DFT results

- Pb4 Th5 (#193), Sb substituting for Pb (9-fold site), site fraction 1/16: PET-OMat-S (machine-learned potential) substitution energy -1.07 eV